Computed values

formula  space group  case  method  remark  result  observed
HfTiGe  P-62m  (10-10) surface, 18.2 Å film  BEEF-vdW  -  electronic density of states near the Fermi level (within about 0.2 eV) 0.810 states/eV per atom  -
SrLaAuIn  F-43m  Ba substituting for La, 1 in 8  PET-OMat-S (machine-learned potential)  -  substitution energy 0.26 eV  -
CsRhS2  C2/m  -  PBEsol  -  calculated bandgap 0.94 eV  -
Zr5MnSb2  I4/mcm, No. 140  -  r2SCAN  doubtful  lowest optical-branch frequency at the BZ center (negative for an imaginary mode) 77.10 cm^-1  -
CePtIn (10-10) surface  P-62m, No. 189  19.5 Å thick film  HSE06  -  calculated bandgap 0.00 eV  bulk CePtIn (P-62m): band gap 0 eV (a metal, no gap)
Be17Zr2  R-3m, No. 166  neutral vacancy on the beryllium sublattice (12-fold site), 38-atom host supercell, Be-rich regime  HSE06  doubtful: it includes the strain energy of another functional's geometry  ΔE_f 2.14 eV  -
Ti2Mn3Si  P63/mmc  (10-10) surface, 8.2 Å film  PBEsol  -  electronic density of states near the Fermi level (within about 0.2 eV) 1.122 states/eV per atom; DOS spin polarization near E_F 8.73 %; maximum local spin moment 3.151 μ_B  -
MgY2Al  P4/mmm  Ga substituting for Al, 1 in 8  PBEsol  -  substitution energy -0.32 eV  -
Rb2LiCrBr6  P-3m1, No. 164  -  PBEsol  -  maximum local spin moment 2.858 μ_B  -
D022 NbPd3  -  zirconium substituting for palladium (site 1 of 2), 1 in every 27 substituted  r2SCAN+SOC  -  substitution energy 0.56 eV  -
AlB2-type yttrium diboride  P6/mmm, No. 191  fluorine substituting for boron, 1 in every 36 substituted  r2SCAN  -  lattice constant a 3.311 Å; lattice constant c 3.884 Å; doped-site bond distance d_avg, averaged over the 3 nearest neighbours 2.300 Å; per-atom volume change ΔV/V_0 1.151 %  -
Y2NiZn (110) surface  P4/mmm, No. 123  9.7 Å thick film  HSE06  doubtful: it includes the strain energy of another functional's geometry  γ_surf 1.12 J/m²  -
TaNb2WS2O6  Cm, No. 8  -  optPBE-vdW  -  calculated bandgap 0.00 eV  -
TiPt7 (100) surface  I4/mmm, No. 139  3.9 Å thick film  r2SCAN  -  work function 5.42 eV  -
ordered Ba0.5Sr0.5TlI3  R3, No. 146  -  HSE06  -  lattice constant a 8.780 Å; lattice constant c 22.89 Å  -
Pb2SeS  P4/mmm  Cl substituting for Se, under +0.75% of biaxial strain in the (001) plane, 1 in 8  PET-OMAD-S (machine-learned potential)  -  substitution energy -0.42 eV  -